Simulation summary

formula & space group & case & method & remark & surface energy σ [J/m²] \\
\hline
Ag$_3$Sn & P6$_3$/mmc, #194 & (0001) slab, 9.5 Å film & HSE06 & doubtful: it includes the strain energy of another functional's geometry & 0.62 \\